We ran optB88-vdW on Nb2WMoS8 in P3m1, No. 156 (remark: doubtful) and found that its density of states within about 0.4 eV of the Fermi level is 0.353 states/eV per atom.
We ran DFT (PBE) on As at the Sn position (AsSn) (site 1 of 2) in Ag11CuSn4 in Fmm2, No. 42 (1 in 8) and found that its density of states within about 0.4 eV of the Fermi level is 0.277 states/eV per atom.
When Rh3Co2Ni in R32, No. 155 is calculated with DFT (PBEsol), the density of states within about 0.4 eV of the Fermi level is 1.307 states/eV per atom, the spin polarisation near the Fermi level is -14.29 %, the largest spin moment on one atom is 1.848 μB and the energy of mixing from RhCo and RhNi in the P-6m2 structure is -3.767 meV/atom.
We ran DFT-LDA on Ni3Si in Pm-3m, No. 221 (remark: doubtful) and found that its density of states within about 0.4 eV of the Fermi level is 0.499 states/eV per atom.
We ran r2SCAN+rVV10 on a neutral Hf vacancy (VHf) in ordered Hf0.5Ti0.5C in R-3m, No. 166 (28-atom cell) and found that its density of states within about 0.4 eV of the Fermi level is 0.267 states/eV per atom.
We ran DFT (PBEsol) on a sheet of Pb3Si2C3 and found that its density of states within about 0.4 eV of the Fermi level is 0.211 states/eV per atom.
When a neutral C vacancy in TaNbC2 in R-3m (28-atom cell) is calculated with DFT (PBE), the density of states within about 0.4 eV of the Fermi level is 0.366 states/eV per atom.
We ran DFT (PBE) on corundum-type Ti2O3 (remark: doubtful) and found that its density of states within about 0.4 eV of the Fermi level is 0.506 states/eV per atom.
When Sr3Zn6AsP2Sb3 in P31m is calculated with DFT (PBEsol), the density of states within about 0.4 eV of the Fermi level is 0.072 states/eV per atom and the energy of mixing from SrZn2AsSb and SrZn2PSb in the P3m1 structure is -0.380 meV/atom.
When Au at the Ni position (AuNi) in Co3Ni2Si10 in R-3m, No. 166 (16.7% Au) is calculated with r2SCAN meta-GGA, the density of states within about 0.4 eV of the Fermi level is 0.203 states/eV per atom.
When Ru substituting for Ir (next to 3 Ga and 6 Th) in ThIrGa in P31m (1 in 9) is calculated with r2SCAN meta-GGA, the density of states within about 0.4 eV of the Fermi level is 0.599 states/eV per atom.
We ran DFT (PBE) on neutral Ti on the Ir site (TiIr) in A15 Ti3Ir (32-atom cell) (remark: doubtful: the average over energy may be far from the value at the Fermi level itself, and can even change the other way) and found that its density of states within about 0.4 eV of the Fermi level is 1.395 states/eV per atom.
We ran GFN1-xTB (tight binding) on neutral Ge on the C site (GeC) (site 2 of 2) in ordered Si1.5Ge0.5C in P3m1, No. 156 (24-atom cell) and found that its density of states within about 0.4 eV of the Fermi level is 0.122 states/eV per atom.
When P substituting for Te (next to 1 Cu and 3 Ga) in CuGaTe2 in R3m (12.5% P) is calculated with r2SCAN meta-GGA (remark: doubtful: the average over energy may be far from the value at the Fermi level itself, and can even change the other way), the density of states within about 0.4 eV of the Fermi level is 0.175 states/eV per atom.
When Se at the As position (SeAs) in Ga3NPAs in P3m1, No. 156 (1 in 4) is calculated with vdW-DF-cx, the density of states within about 0.4 eV of the Fermi level is 0.083 states/eV per atom.
We ran DFT (PBEsol) on O at the N position (ON) in Zr2N in P42/mnm, No. 136 (1 in 8) and found that its density of states within about 0.4 eV of the Fermi level is 0.511 states/eV per atom.